Calculated properties

[r²SCAN] BaSr2Ag2Sn2 [R-3m]: Ba 5p electron count per atom (filled states) = 6.0, centroid of the occupied Ba 5p PDOS (E_F = 0) = -14.14 eV, Ag 4d electron count per atom (filled states) = 9.9, centroid of the occupied Ag 4d PDOS (E_F = 0) = -4.77 eV, Sn 5s electron count per atom (filled states) = 1.7, centroid of the occupied Sn 5s PDOS (E_F = 0) = -7.13 eV
[r2SCAN+rVV10] Ba3Sr3Sb4As2 [P-62m, hexagonal]: V_zz at the As nucleus = 29.3 ×10²¹ V/m², EFG asymmetry (As) = 0.00, As NQCC (absolute value) = 221 MHz, highest zero-field quadrupole resonance frequency of the As nuclei = 110 MHz
[r2SCAN+rVV10] C4H16N10O6Se [P-1, triclinic]: electron density-of-states effective mass = 1.5 m_e, effective conduction band density of states (300 K) = 4.6e+19 cm⁻³, CB1–CB2 separation = 0.02 eV, effective mass (holes) = 4.1 m_e, m_dh* = 3.8 m_e, VB effective density of states at 300 K = 1.9e+20 cm⁻³
[r2SCAN+rVV10] SrCaAgSb [F-43m, cubic]: distance to the convex hull = 113 meV/atom, cohesive energy per atom = 3.30 eV/atom, theoretical density = 5.21 g/cm^3, energy of formation including the spin-orbit interaction = -0.767 eV/atom
[r2SCAN+rVV10] C17H13ClN4O [P-1]: V_zz at the O nucleus = -13.5 ×10²¹ V/m², EFG asymmetry (O) = 0.81, O NQCC (absolute value) = 8.33 MHz, highest zero-field quadrupole resonance frequency of the O nuclei = 2.27 MHz, V_zz at the Cl nucleus = 34.9 ×10²¹ V/m², EFG asymmetry (Cl) = 0.13
[r2SCAN+rVV10] Au4SnBi2Sb [I4/mmm, tetragonal]: average Bader volume per Au atom = 24.9 Å3, average Bader volume per Sn atom = 21.1 Å3, average Bader volume per Bi atom = 23.6 Å3, average Bader volume per Sb atom = 23.6 Å3
[r²SCAN] La2Rh5Ga4 [Fmmm, orthorhombic]: atomic volume = 18.6 Å3/atom
[r2SCAN+rVV10 shifted to the HSE06 gap] TlAgPu2Br8 [P2/m, monoclinic]: direct absorption onset at α = 1 μm⁻¹ = 3.04 eV, theoretical absorption onset relative to the band gap = 0.18 eV, direct absorption onset at α = 10 μm⁻¹ = 5.18 eV, α_dir(589 nm) = 0.00 per μm, ideal solar cell efficiency for a 0.5 μm thick absorber with direct absorption only = 3.3 %
[HSE] TlSrLaBr6 [P-31c]: theoretical E_gap = 4.56 eV
[r²SCAN] W3Mo5 [Cmmm]: optical dielectric constant (real part, 633 nm) = 3.4, optical dielectric constant (imaginary part, 633 nm) = 26
[HSE] Sn2GeI6 [P-31m]: theoretical E_gap = 2.38 eV
[r2SCAN+rVV10 shifted to the HSE06 gap] C7H9AgF4O4S2 [P-1, triclinic]: direct absorption onset at α = 1 μm⁻¹ = 4.34 eV, theoretical absorption onset relative to the band gap = 0.06 eV, direct absorption onset at α = 10 μm⁻¹ = 5.88 eV, α_dir(589 nm) = 0.00 per μm, ideal solar cell efficiency for a 0.5 μm thick absorber with direct absorption only = 0.0 %
[r2SCAN+U+rVV10] Rb2WCl6 [C2/m]: W–Cl nearest-neighbor distance = 2.39 Å, Rb–Cl nearest-neighbor distance = 3.49 Å
[r²SCAN] Zr6Co2In [Immm, orthorhombic]: average Bader volume per Zr atom = 18.7 Å3, average Bader volume per Co atom = 20.6 Å3, average Bader volume per In atom = 29.6 Å3
[r²SCAN] Na4IrSbO6 [C2, monoclinic]: effective electron mass at 4° to the ab-plane normal = 0.46 m_e, electron mass transverse to that direction = 0.53 m_e
[r²SCAN] NbVW6 [Cmmm]: V NQCC (absolute value) = 1.25 MHz, highest zero-field quadrupole resonance frequency of the V nuclei = 0.266 MHz